{"compound": "low-density amorphous InGaZnO4 (4.75 g/cm³)", "system": "In atom (neighbours O at 2.06, 2.12, 2.14 and 2.16 Å; nearest metal Zn at 2.89 Å; 1.74 Å from the defect) with the most spin in its sphere at an O vacancy (charge +1; the missing O was bonded to 1 In, 1 Ga and 1 Zn; nearest metals In at 1.7 Å, Zn at 1.9 Å, Ga at 2.7 Å, Zn at 2.9 Å and Zn at 3.6 Å)", "method": "HSE06 on r²SCAN geometries", "remark": "a learned potential made the glass; this form is never the stable one in HSE06", "local s spin magnetization inside the PAW sphere [electrons]": 0.086, "α minus β p-electron population in the atom's PAW sphere [electrons]": 0.072, "spin-up minus spin-down d occupation in the atom's PAW sphere [electrons]": 0.016}
{"compound": "amorphous In-Zn oxide (In:Zn = 5:1)", "system": "Zn atom (neighbours O at 1.89, 1.90 and 2.12 Å; nearest metal In at 2.88 Å; 1.79 Å from the defect) at an O vacancy (charge +1; the missing O was bonded to 1 In and 2 Zn; nearest metals Zn at 1.8 Å, In at 2.0 Å, Zn at 2.3 Å, In at 3.1 Å and In at 3.6 Å)", "method": "LAK on r²SCAN geometries", "remark": "a learned potential made the glass; it may ionize in a larger cell; this form is never the stable one in HSE06", "local s spin magnetization inside the PAW sphere [electrons]": 0.052, "α minus β p-electron population in the atom's PAW sphere [electrons]": 0.057, "spin-up minus spin-down d occupation in the atom's PAW sphere [electrons]": 0.006}
{"compound": "a-InGaZnO (In:Ga:Zn = 1:1:4)", "system": "Zn atom (neighbours O at 1.93, 1.94 and 1.97 Å; H at 1.70 and 1.83 Å; nearest metal Zn at 2.65 Å; 1.7 Å from the defect) at an O vacancy holding two H (charge +1; as two H on metals; the missing O was bonded to 1 In and 3 Zn; nearest metals Zn at 1.8 Å, Zn at 1.9 Å, Zn at 2.1 Å, In at 2.6 Å and Ga at 3.2 Å)", "method": "HSE06 on r²SCAN geometries", "remark": "a learned potential made the glass; this form is never the stable one in HSE06", "local s spin magnetization inside the PAW sphere [electrons]": -0.013, "α minus β p-electron population in the atom's PAW sphere [electrons]": -0.010, "spin-up minus spin-down d occupation in the atom's PAW sphere [electrons]": 0.074}
{"compound": "amorphous Ga-Zn oxide (Ga:Zn = 2:1)", "system": "O atom (neighbours Ga at 1.84 Å (which has 3 O), Ga at 1.93 Å (5 O), Zn at 2.09 Å (4 O); 3.57 Å from the defect) at an O vacancy (charge +1; the missing O was bonded to 2 Ga and 2 Zn; nearest metals Ga at 2.2 Å, Ga at 2.3 Å, Zn at 2.4 Å, Zn at 2.6 Å and Ga at 3.5 Å)", "method": "LAK on r²SCAN geometries", "remark": "a learned potential made the glass; this form is never the stable one in HSE06", "local s spin magnetization inside the PAW sphere [electrons]": 0.007, "α minus β p-electron population in the atom's PAW sphere [electrons]": 0.104}
{"compound": "amorphous Ga-Zn oxide (Ga:Zn = 1:1)", "system": "O atom (neighbours Ga at 1.86 Å (which has 3 O), Ga at 1.88 Å (4 O), Zn at 1.95 Å (4 O); 3.01 Å from the defect) at an O vacancy (charge +1; the missing O was bonded to 1 Ga and 2 Zn; nearest metals Ga at 1.6 Å, Zn at 1.8 Å, Zn at 2.3 Å, Ga at 3.1 Å and Ga at 3.5 Å)", "method": "HSE06 on r²SCAN geometries", "remark": "a learned potential made the glass; this form is never the stable one in HSE06", "local s spin magnetization inside the PAW sphere [electrons]": 0.005, "α minus β p-electron population in the atom's PAW sphere [electrons]": 0.087}
{"compound": "amorphous gallium-zinc oxide (1:5 Ga:Zn)", "system": "Ga atom (neighbours O at 1.82, 1.86, 1.86 and 1.91 Å; nearest metal Zn at 2.82 Å; 2.09 Å from the defect) at an O vacancy (charge +1; the missing O was bonded to 2 Ga and 1 Zn; nearest metals Ga at 1.6 Å, Zn at 1.8 Å, Ga at 2.1 Å, Zn at 3.4 Å and Zn at 3.4 Å)", "method": "LAK on r²SCAN geometries", "remark": "a learned potential made the glass; this form is never the stable one in HSE06", "local s spin magnetization inside the PAW sphere [electrons]": -0.002, "α minus β p-electron population in the atom's PAW sphere [electrons]": -0.003, "spin-up minus spin-down d occupation in the atom's PAW sphere [electrons]": 0.000}
{"compound": "amorphous gallium-zinc oxide (5:1 Ga:Zn)", "system": "H atom (neighbours Ga at 1.75 Å (which has 4 O), Ga at 2.03 Å (3 O), Ga at 2.19 Å (3 O); nearest O at 2.33 and 2.64 Å) at an O vacancy holding one H (charge 0; as H on metal; the missing O was bonded to 3 Ga; nearest metals Ga at 1.3 Å, Ga at 1.7 Å, Ga at 2.8 Å, Ga at 3.3 Å and Ga at 3.5 Å)", "method": "LAK on r²SCAN geometries", "remark": "a learned potential made the glass; this form is never the stable one in HSE06", "local s spin magnetization inside the PAW sphere [electrons]": 0.038}
{"compound": "amorphous In-Ga-Zn oxide (In:Ga:Zn = 1:3:2)", "system": "Ga atom (neighbours O at 1.77, 1.79 and 1.82 Å; nearest metal Ga at 3.04 Å; 2.17 Å from the defect) at an O vacancy (charge +1; the missing O was bonded to 2 Ga and 1 Zn; nearest metals Ga at 1.9 Å, Zn at 2.0 Å, Ga at 2.2 Å, Ga at 3.7 Å and Zn at 3.9 Å)", "method": "LAK on r²SCAN geometries", "remark": "a learned potential made the glass; this form is never the stable one in HSE06", "local s spin magnetization inside the PAW sphere [electrons]": 0.004, "α minus β p-electron population in the atom's PAW sphere [electrons]": 0.011, "spin-up minus spin-down d occupation in the atom's PAW sphere [electrons]": 0.008}
{"compound": "a-InGaZnO (In:Ga:Zn = 3:1:2)", "system": "In atom (neighbours O at 2.07, 2.15, 2.16, 2.20 and 2.23 Å; nearest metal Zn at 3.23 Å; 4.2 Å from the defect) at interstitial H (charge 0; as H on metal; nearest metals Zn at 1.7 Å, In at 1.9 Å, In at 2.8 Å, Zn at 2.9 Å and Zn at 3.0 Å)", "method": "r2SCAN meta-GGA", "remark": "a learned potential made the glass; the structure isn't a minimum in HSE06; this form is never the stable one in HSE06", "local s spin magnetization inside the PAW sphere [electrons]": -0.004, "α minus β p-electron population in the atom's PAW sphere [electrons]": -0.003, "spin-up minus spin-down d occupation in the atom's PAW sphere [electrons]": 0.002}
{"compound": "a-InGaZnO (In:Ga:Zn = 1:4:1)", "system": "In atom (neighbours O at 2.04, 2.08, 2.15, 2.19 and 2.38 Å; nearest metal Ga at 3.11 Å; 4.35 Å from the defect) at an O vacancy (charge +1; the missing O was bonded to 1 In and 2 Ga; nearest metals Ga at 1.8 Å, Ga at 1.9 Å, In at 2.2 Å, Ga at 3.0 Å and Ga at 3.2 Å)", "method": "r2SCAN meta-GGA", "remark": "a learned potential made the glass; this form is never the stable one in HSE06", "local s spin magnetization inside the PAW sphere [electrons]": 0.002, "α minus β p-electron population in the atom's PAW sphere [electrons]": 0.000, "spin-up minus spin-down d occupation in the atom's PAW sphere [electrons]": 0.000}
{"compound": "Ga2O3 in the amorphous state", "system": "O atom (neighbours Ga at 1.83 Å (which has 4 O), Ga at 1.87 Å (5 O), Ga at 2.21 Å (5 O); 2.31 Å from the defect) at interstitial H (charge 0; as unbonded H; nearest metals Ga at 2.4 Å, Ga at 2.4 Å, Ga at 2.5 Å, Ga at 2.7 Å and Ga at 3.0 Å)", "method": "HSE06 on r²SCAN geometries", "remark": "a learned potential made the glass; this form is never the stable one in HSE06", "local s spin magnetization inside the PAW sphere [electrons]": 0.004, "α minus β p-electron population in the atom's PAW sphere [electrons]": 0.051}
{"compound": "amorphous In-Ga-Zn oxide (In:Ga:Zn = 5:1:6)", "system": "O atom (neighbours In at 2.05 Å (which has 3 O), In at 2.10 Å (6 O), In at 2.19 Å (6 O); 3.58 Å from the defect) at an O vacancy holding one H (charge 0; as H on metal; the missing O was bonded to 2 In and 2 Zn; nearest metals In at 2.0 Å, Zn at 2.0 Å, In at 2.2 Å, Zn at 2.7 Å and Ga at 3.6 Å)", "method": "r2SCAN meta-GGA", "remark": "a learned potential made the glass; this form is never the stable one in HSE06", "local s spin magnetization inside the PAW sphere [electrons]": 0.004, "α minus β p-electron population in the atom's PAW sphere [electrons]": 0.067}
{"compound": "a-InGaZnO (In:Ga:Zn = 2:1:2)", "system": "Zn atom (neighbours O at 1.89, 2.00, 2.00 and 2.04 Å; H at 1.95 Å; nearest metal Zn at 2.96 Å; 1.95 Å from the defect) at interstitial H (charge 0; as H on metal; nearest metals Zn at 1.7 Å, Zn at 2.0 Å, In at 3.1 Å, Ga at 3.1 Å and Zn at 3.3 Å)", "method": "LAK on r²SCAN geometries", "remark": "a learned potential made the glass; the structure isn't a minimum in HSE06; this form is never the stable one in HSE06", "local s spin magnetization inside the PAW sphere [electrons]": -0.007, "α minus β p-electron population in the atom's PAW sphere [electrons]": -0.004, "spin-up minus spin-down d occupation in the atom's PAW sphere [electrons]": 0.043}
{"compound": "amorphous indium-gallium oxide (1:2 In:Ga)", "system": "O atom (neighbours Ga at 1.82 Å (which has 3 O), Ga at 1.92 Å (4 O), In at 2.11 Å (6 O); 3.21 Å from the defect) at an O vacancy (charge +1; the missing O was bonded to 3 Ga; nearest metals Ga at 2.0 Å, Ga at 2.1 Å, Ga at 2.4 Å, Ga at 2.8 Å and Ga at 3.3 Å)", "method": "r2SCAN meta-GGA", "remark": "a learned potential made the glass; this form is never the stable one in HSE06", "local s spin magnetization inside the PAW sphere [electrons]": 0.003, "α minus β p-electron population in the atom's PAW sphere [electrons]": 0.041}
{"compound": "a-InGaZnO (In:Ga:Zn = 1:2:1)", "system": "Ga atom (neighbours O at 1.80, 1.86 and 1.92 Å; nearest metal Ga at 2.78 Å; 2.54 Å from the defect) with the most spin in its sphere at an O vacancy holding one H (charge 0; as H on metal; the missing O was bonded to 1 In, 1 Ga and 1 Zn; nearest metals In at 2.0 Å, Zn at 2.1 Å, Ga at 2.5 Å, Ga at 3.2 Å and Zn at 3.5 Å)", "method": "HSE06 on r²SCAN geometries", "remark": "a learned potential made the glass; this form is never the stable one in HSE06", "local s spin magnetization inside the PAW sphere [electrons]": 0.071, "α minus β p-electron population in the atom's PAW sphere [electrons]": 0.103, "spin-up minus spin-down d occupation in the atom's PAW sphere [electrons]": 0.018}
{"compound": "amorphous indium-gallium oxide (1:1 In:Ga)", "system": "Ga atom (neighbours O at 1.83, 1.83, 1.84, 1.96 and 2.25 Å; nearest metal In at 2.95 Å; 3.95 Å from the defect) at interstitial H (charge 0; as H on metal; nearest metals In at 1.9 Å, Ga at 2.3 Å, In at 2.5 Å, Ga at 2.9 Å and In at 3.1 Å)", "method": "LAK on r²SCAN geometries", "remark": "a learned potential made the glass; the structure isn't a minimum in HSE06; this form is never the stable one in HSE06", "local s spin magnetization inside the PAW sphere [electrons]": -0.002, "α minus β p-electron population in the atom's PAW sphere [electrons]": 0.001, "spin-up minus spin-down d occupation in the atom's PAW sphere [electrons]": 0.003}
{"compound": "amorphous gallium-zinc oxide (1:2 Ga:Zn)", "system": "Ga atom (neighbours O at 1.79, 1.82 and 1.86 Å; nearest metal Zn at 3.16 Å; 1.85 Å from the defect) with the most spin in its sphere at an O vacancy (charge +1; the missing O was bonded to 1 Ga and 2 Zn; nearest metals Ga at 1.9 Å, Zn at 2.2 Å, Zn at 2.3 Å, Zn at 3.3 Å and Zn at 3.4 Å)", "method": "HSE06 on r²SCAN geometries", "remark": "a learned potential made the glass; this form is never the stable one in HSE06", "local s spin magnetization inside the PAW sphere [electrons]": 0.075, "α minus β p-electron population in the atom's PAW sphere [electrons]": 0.095, "spin-up minus spin-down d occupation in the atom's PAW sphere [electrons]": 0.010}
{"compound": "amorphous indium-gallium oxide (3:1 In:Ga)", "system": "In atom (neighbours O at 2.06, 2.06, 2.20, 2.22, 2.37 and 2.58 Å; nearest metal Ga at 3.05 Å; 4.5 Å from the defect) at an O vacancy (charge +1; the missing O was bonded to 3 In and 1 Ga; nearest metals Ga at 1.7 Å, In at 1.9 Å, In at 2.4 Å, In at 3.2 Å and Ga at 3.4 Å)", "method": "r2SCAN meta-GGA", "remark": "a learned potential made the glass; it may ionize in a larger cell; this form is never the stable one in HSE06", "local s spin magnetization inside the PAW sphere [electrons]": 0.006, "α minus β p-electron population in the atom's PAW sphere [electrons]": 0.003, "spin-up minus spin-down d occupation in the atom's PAW sphere [electrons]": 0.002}
{"compound": "amorphous indium-zinc oxide (1:1 In:Zn)", "system": "O atom (neighbours Zn at 1.97 Å (which has 3 O), Zn at 2.03 Å (4 O), In at 2.13 Å (5 O), In at 2.22 Å (6 O); 2.93 Å from the defect) at an O vacancy (charge +1; the missing O was bonded to 1 In and 2 Zn; nearest metals Zn at 1.7 Å, Zn at 1.9 Å, In at 2.1 Å, Zn at 3.4 Å and Zn at 3.5 Å)", "method": "LAK on r²SCAN geometries", "remark": "a learned potential made the glass; this form is never the stable one in HSE06", "local s spin magnetization inside the PAW sphere [electrons]": 0.003, "α minus β p-electron population in the atom's PAW sphere [electrons]": 0.041}
{"compound": "amorphous In-Ga-Zn oxide (In:Ga:Zn = 2:1:1)", "system": "Zn atom (neighbours O at 1.91, 1.97, 1.97 and 2.06 Å; H at 1.80 Å; nearest metal Ga at 2.93 Å; 1.8 Å from the defect) at interstitial H (charge 0; as H on metal; nearest metals Zn at 1.8 Å, Zn at 1.9 Å, In at 2.0 Å, Zn at 2.4 Å and Ga at 3.2 Å)", "method": "LAK on r²SCAN geometries", "remark": "a learned potential made the glass; this form is never the stable one in HSE06", "local s spin magnetization inside the PAW sphere [electrons]": -0.007, "α minus β p-electron population in the atom's PAW sphere [electrons]": -0.009, "spin-up minus spin-down d occupation in the atom's PAW sphere [electrons]": 0.073}
{"compound": "amorphous In-Ga-Zn oxide (In:Ga:Zn = 1:3:6)", "system": "In atom (neighbours O at 2.00, 2.09, 2.19, 2.22 and 2.25 Å; nearest metal Zn at 3.02 Å; 3.99 Å from the defect) at interstitial H (charge 0; as H on metal; nearest metals Zn at 1.8 Å, Zn at 1.8 Å, Zn at 2.1 Å, Zn at 2.4 Å and Ga at 3.0 Å)", "method": "HSE06 on r²SCAN geometries", "remark": "a learned potential made the glass; the structure isn't a minimum in HSE06; this form is never the stable one in HSE06", "local s spin magnetization inside the PAW sphere [electrons]": -0.002, "α minus β p-electron population in the atom's PAW sphere [electrons]": -0.001, "spin-up minus spin-down d occupation in the atom's PAW sphere [electrons]": 0.001}
{"compound": "amorphous indium-gallium oxide (1:5 In:Ga)", "system": "O atom (neighbours Ga at 1.85 Å (which has 4 O), Ga at 1.88 Å (4 O), In at 2.12 Å (6 O); 2.48 Å from the defect) at an O vacancy (charge +1; the missing O was bonded to 1 In and 2 Ga; nearest metals In at 2.0 Å, Ga at 2.0 Å, Ga at 3.1 Å, Ga at 3.1 Å and Ga at 3.5 Å)", "method": "HSE06 on r²SCAN geometries", "remark": "a learned potential made the glass; this form is never the stable one in HSE06", "local s spin magnetization inside the PAW sphere [electrons]": 0.005, "α minus β p-electron population in the atom's PAW sphere [electrons]": 0.040}
{"compound": "amorphous indium-zinc oxide (1:2 In:Zn)", "system": "In atom (neighbours O at 2.13, 2.13, 2.14, 2.23, 2.24 and 2.35 Å; nearest metal Zn at 2.98 Å; 3.66 Å from the defect) at interstitial H (charge 0; as H on metal; nearest metals Zn at 1.7 Å, Zn at 1.8 Å, In at 2.8 Å, Zn at 2.9 Å and Zn at 3.3 Å)", "method": "HSE06 on r²SCAN geometries", "remark": "a learned potential made the glass; the structure isn't a minimum in HSE06; this form is never the stable one in HSE06", "local s spin magnetization inside the PAW sphere [electrons]": -0.003, "α minus β p-electron population in the atom's PAW sphere [electrons]": -0.002, "spin-up minus spin-down d occupation in the atom's PAW sphere [electrons]": 0.001}